With r2SCAN+D4, we obtain for N2S3Cl2 (P21) a heat of formation of 0.2 eV atom⁻¹. With r2SCAN, we obtain for Cs₂YInF₆ (Fm-3m) a heat of formation of -3.3 eV atom⁻¹. Calculations on Cs₂MgBr₄ (Pnma) with r2SCAN+rVV10 yield a heat of formation of -1.9 eV atom⁻¹. With r2SCAN+U, we obtain for Li₂CrCl₃F (C2/m) a heat of formation of -2.0 eV atom⁻¹.